{"compound": "Ag2Cu4Pd3Sn3", "space_group": "P3m1", "method": "DFT (PBEsol)", "volume [Å³ per atom]": 15.5}
{"compound": "Li2AgF3", "space_group": "P-3m1", "system": "at p = 1.5 GPa", "method": "r2SCANh", "onset of strong absorption (10 per μm) [eV]": 5.230, "reflectance at 589 nm [%]": 6.167, "refractive index at 589 nm": 1.661, "extinction coefficient at 589 nm": 0.000, "refractive index at 193 nm": 1.763, "extinction coefficient at 193 nm": 0.615}
{"compound": "Ru3Pt", "space_group": "Imm2", "method": "r2SCAN meta-GGA", "density [g/cm³]": 14.86, "mean distance to the nearest neighbour [Å]": 2.651, "lattice constant a [Å]": 2.726, "lattice constant b [Å]": 8.657, "lattice constant c [Å]": 4.721, "mean distance from the Pt site to its 12 nearest neighbours [Å]": 2.705}
{"compound": "Sr2Al2Te5", "space_group": "P-3m1", "system": "same cell size and shape as Ca2Al2Te5", "method": "rev-vdW-DF2", "calculated smallest direct gap [eV]": 0.270}
{"compound": "Fe10SnSi", "space_group": "C2/m", "method": "DFT (PBEsol)", "magnetic moment [μB per atom]": 1.67}
{"compound": "Ga4AlInN6", "space_group": "Cmmm", "system": "-1.6% uniaxial strain along [001]", "method": "HSE06 hybrid DFT", "remark": "without LO-TO splitting", "highest zone-center phonon [cm⁻¹]": 758}
{"compound": "Ba4CuAuSi6", "space_group": "Fmm2", "method": "r2SCAN meta-GGA", "volume [Å³ per atom]": 25.8}
{"compound": "LuCuO3", "space_group": "Pbcm", "method": "DFT (PBEsol)", "calculated band gap [eV]": 0.70}
{"compound": "strontium fluorosilicate", "space_group": "R-3", "system": "same cell size and shape as SrGeF6", "method": "r2SCAN meta-GGA", "remark": "doubtful: it relaxed to a cell whose proportions differ from the given one's by over 8%", "hole mass (harmonic mean over directions) [m_e]": 7.456}
{"compound": "W3MoS8", "space_group": "P-6m2", "method": "rev-vdW-DF2", "formation energy [eV per atom]": -0.99}
{"compound": "AgAu6In2", "space_group": "C2/m", "method": "SevenNet-l3i5 (machine-learned potential)", "remark": "without LO-TO splitting", "highest zone-center phonon [cm⁻¹]": 124}
{"compound": "AgBiF4", "space_group": "Pmn21", "method": "HSE06@PBE", "calculated band gap [eV]": 4.01}
{"compound": "HfZrSbAs", "space_group": "P-3m1", "method": "PET-OMat-S (machine-learned potential)", "shear modulus (Hill average) [GPa]": 56.66, "Young's modulus (Hill average) [GPa]": 144.9, "highest zone-centre vibration of the computed cell [cm⁻¹]": 255.1, "energy relative to the P-6m2 order [meV/atom]": 0.916, "Poisson's ratio (Hill average)": 0.279, "longitudinal speed of sound in a polycrystal [km/s]": 4.611}
{"compound": "BaCa3O4", "space_group": "Pm-3m", "method": "r2SCAN meta-GGA", "volume [Å³ per atom]": 16.1}
{"compound": "stannite-type copper cadmium tin selenide", "system": "uniaxial [100] strain of -3%, laterally clamped", "method": "r2SCAN meta-GGA", "energy relative to the unstrained cell [meV/atom]": 5.819, "uniaxial stress, positive in tension [GPa]": -2.448}
{"compound": "K2CdCl2Br2", "space_group": "I4/mmm", "method": "r2SCAN meta-GGA", "calculated smallest direct gap [eV]": 3.550}